According to r2SCAN+U shifted to the HSE06 gap, triclinic Ce$_5$C$_2$Cl$_9$ (space group P$\bar{1}$, no. 2) has a refractive index extrapolated to infinite wavelength of 2.19, a high-frequency relative permittivity of 4.81, a n(589 nm) of 2.40, a long-wavelength Δn of 0.186, a birefringence Δn at 589 nm of 0.325 and an E$_{onset}$ (direct absorption, α = 1/μm) of 2.44 eV. According to r2SCAN+rVV10 shifted to the HSE06 gap, orthorhombic C$_2$H$_9$GeNO (space group Pnma, no. 62) has a refractive index extrapolated to infinite wavelength of 1.61, a high-frequency relative permittivity of 2.58, a n(589 nm) of 1.63, a long-wavelength Δn of 0.054, a birefringence Δn at 589 nm of 0.057 and a reciprocal dispersive power of 48. According to r2SCAN shifted to the HSE06 gap, orthorhombic YBiSiO$_5$ (space group Pbca, no. 61) has a refractive index extrapolated to infinite wavelength of 1.97, a high-frequency relative permittivity of 3.89, a n(589 nm) of 2.01, a long-wavelength Δn of 0.009, a birefringence Δn at 589 nm of 0.011 and a reciprocal dispersive power of 35. According to r2SCAN+rVV10 shifted to the HSE06 gap, Ba5P4 (space group Cmce) has a refractive index extrapolated to infinite wavelength of 2.85, a high-frequency relative permittivity of 8.12, a n(589 nm) of 3.77, a long-wavelength Δn of 0.031, a birefringence Δn at 589 nm of 0.257 and an E$_{onset}$ (direct absorption, α = 1/μm) of 1.79 eV. At the r2SCAN+U shifted to the HSE06 gap level, Ti3O5(SO3) (space group P1) shows a refractive index extrapolated to infinite wavelength of 2.08, a high-frequency relative permittivity of 4.31, a n(589 nm) of 2.15, a long-wavelength Δn of 0.171, a birefringence Δn at 589 nm of 0.195 and a reciprocal dispersive power of 19. According to r2SCAN+rVV10 shifted to the HSE06 gap, LiGaI3 (space group P21/m) has a refractive index extrapolated to infinite wavelength of 2.15, a high-frequency relative permittivity of 4.64, a n(589 nm) of 2.26, a long-wavelength Δn of 0.046, a birefringence Δn at 589 nm of 0.025 and a reciprocal dispersive power of 13. At the r2SCAN shifted to the HSE06 gap level, monoclinic RbAg(NO$_3$)$_2$ (space group P2$_1$/c, no. 14) shows a refractive index extrapolated to infinite wavelength of 1.67, a high-frequency relative permittivity of 2.79, a n(589 nm) of 1.70, a long-wavelength Δn of 0.224, a birefringence Δn at 589 nm of 0.240 and a reciprocal dispersive power of 31. At the r2SCAN shifted to the HSE06 gap level, triclinic Ba$_3$Ga$_4$O$_9$ (space group P$\bar{1}$, no. 2) shows a refractive index extrapolated to infinite wavelength of 1.76, a high-frequency relative permittivity of 3.11, a n(589 nm) of 1.79, a long-wavelength Δn of 0.024, a birefringence Δn at 589 nm of 0.025 and a reciprocal dispersive power of 41.